Calculated properties

crystal & symmetry & system & functional & result \\
\hline
HfTiGe2Si2 & P2, #3 & 2 + 2 superlattice & PET-OMat-S (machine-learned potential) & E_f -0.44 eV/atom \\
Sn2SiGeC4 & P3m1, #156 & 3 + 3 superlattice & HSE06@PBE & calculated energy gap 1.94 eV \\